| compound | space group | system | theory | remark | defect formation enthalpy ΔH_f [eV] |
|---|---|---|---|---|---|
| monoclinic LaZnHfAs3 | P2_1/m | neutral vacant As site (Va_As) (next to 2 Hf, 3 La and 1 Zn), vs. pure elements, 24 atoms/cell | HSE06 hybrid DFT | doubtful: it includes the strain energy of another functional's geometry | 2.5 |